Computed values

When B (11-20) (R-3m)/InP (110) (F-43m) is calculated with r2SCAN+rVV10, the work of separation W_sep is 1.70 J m⁻², the d_min (film–substrate) is 1.90 Å and the dipole potential step across the interface is -0.385 eV.

When BiPt on amorphous Al2O3 is calculated with DFT (r2SCAN) (remark: a learned potential made the glass; this method failed a lab check: effective work function on HfO₂), the effective gate work function φm,eff is 4.15 eV.

When C2/m CoGe(110) on Fm-3m Na2Se(111) is calculated with r2SCAN+rVV10, the d_min (film–substrate) is 2.40 Å and the dipole potential step across the interface is 2.18 eV.

When Pt (110) (Fm-3m)/Ag2O (110) (Pn-3m) is calculated with r2SCAN+rVV10, the d_min (film–substrate) is 2.02 Å and the dipole potential step across the interface is 1.16 eV.

When the a-Ti0.8Ga0.2O1.9/4H-SiC interface is calculated with dielectric-dependent PBE0 (remark: a learned potential made the glass), the calculated insulator band gap is 4.83 eV.

When ZrN (100) (Fm-3m)/LaAlO3 (110) (Pm-3m) is calculated with r2SCAN+rVV10, the d_min (film–substrate) is 2.11 Å and the dipole potential step across the interface is -0.602 eV.

When a ScPt (110) (Pm-3m)/CoAl2O4 (110) (Fd-3m) stack is calculated with r2SCAN+rVV10 with HSE06 band edges (remark: this method failed a lab check: a barrier's change between two metals on one substrate), the φBn is 2.67 eV and the φBp is 2.41 eV.

When Fm-3m Al(100) on I41/amd MoB(001) is calculated with r2SCAN+rVV10, the work of separation W_sep is 3.22 J m⁻², the d_min (film–substrate) is 2.22 Å and the CPD is -0.367 eV.

We ran r2SCAN+rVV10 with HSE06 band edges on BeSiN2 (010) (Pna21)/AlN (10-10) (P63mc) and found that its valence band offset of the film with respect to the substrate is 0.00908 eV and its conduction band offset of the film with respect to the substrate is 0.867 eV.

When a LaPd3 (110) (Pm-3m)/SrP (10-10) (P-62m) stack is calculated with r2SCAN+rVV10 with HSE06 band edges (remark: this method failed a lab check: a barrier's change between two metals on one substrate), the φBn is 0.668 eV and the φBp is 0.468 eV.

We ran r2SCAN+rVV10 on YH2 (111) (Fm-3m)/TaN (100) (Fm-3m) and found that its work of separation W_sep is 2.18 J m⁻², its d_min (film–substrate) is 1.90 Å and its CPD is -0.139 eV.

When Ga2O3 (0001) (R-3c)/ZnTe (111)B (F-43m) is calculated with r2SCAN+rVV10 with HSE06 band edges, the valence band offset of the film with respect to the substrate is -2.25 eV and the conduction band offset of the film with respect to the substrate is 0.355 eV.